DFT results

- beta-Ta2N, germanium replacing tantalum (GeTa), 1 in 18: r2SCAN density of states N(E) averaged over approximately E_F ± 0.4 eV 0.332 states/eV per atom
- Sr2IrPt3Ga4 (C222): HSE06 density of states N(E) averaged over approximately E_F ± 0.4 eV 0.334 states/eV per atom
- PdAl5 (#140): HSE06 density of states N(E) averaged over approximately E_F ± 0.4 eV 0.217 states/eV per atom
- Sr3Si5 (#157), neutral helium interstitial (He_i), 24-atom cell: MGGAC density of states N(E) averaged over approximately E_F ± 0.4 eV 0.234 states/eV per atom
- Ca3YPt4 (I4/mmm), neutral Ca vacancy (8-fold site), 32-atom cell: HSEsol density of states N(E) averaged over approximately E_F ± 0.4 eV 0.209 states/eV per atom
- Fe4Co4Ni5 (#87): r2SCAN density of states N(E) averaged over approximately E_F ± 0.4 eV 0.650 states/eV per atom, near-E_F spin polarization -60.06 %, highest spin moment of any atom 3.058 μ_B
- Ta2MoGa (#123), aluminum replacing gallium (AlGa), 1 in 8: r2SCAN+rVV10 density of states N(E) averaged over approximately E_F ± 0.4 eV 0.528 states/eV per atom
- Ta2W2S3Se5 (Pm), neutral Se interstitial, 24-atom cell: HSE06+D3(BJ) (remark: doubtful: the cells may differ in a second way, such as a distortion that only some of them made, so their differences needn't come from the stated change) density of states N(E) averaged over approximately E_F ± 0.4 eV 0.230 states/eV per atom